DFT results

| compound | symmetry | case | theory | result | experimental value |
|---|---|---|---|---|---|
| NdGaO3 | Pnma | - | r²SCANh | total (electronic + ionic) dielectric constant 19.7 | static permittivity = 23 (300 K, at 10 GHz) |
| Ca(N3)2 | Fddd | (011) slab | r²SCAN | E_vac − E_VBM 6.62 eV | - |
| SrMg5Sn2 | Immm | - | r²SCAN | ΔEf -0.30 eV per atom | - |
| Na2HgS2 | Pbca | (100) surface | r²SCAN+rVV10 | E_vac − E_VBM 4.60 eV | - |
| MgZn4Te5 | P3m1 | - | HSE06 | ΔEf -0.69 eV per atom | - |
| YSc3S6 | R-3 | - | r²SCAN+rVV10 | atomic volume 22.5 Å³/atom | - |
| CaCd3O4 | Cmmm | - | r²SCAN | atomic volume 13.2 Å³/atom | - |
| SrAg2GeS4 | I222 | - | AMSET without the carriers' screening of phonons (r²SCAN's bands fitted to HSE06's, with spin-orbit coupling) | AMSET-calculated hole mobility μh at 300 K 31 cm² V⁻¹ s⁻¹; peak thermoelectric power factor (PF) for holes calculated with AMSET at 300 K 1.9 μW/(cm K²); S (AMSET, p = 10¹⁹ cm⁻³, T = 300 K) 199 μV K⁻¹; maximum p-type thermoelectric figure of merit at 300 K (assumed κL) 0.05; second-best-axis μp at 300 K computed with AMSET 36 cm² V⁻¹ s⁻¹; polar optical phonon scattering rate of holes in the pure crystal at 300 K 129.9 per ps | - |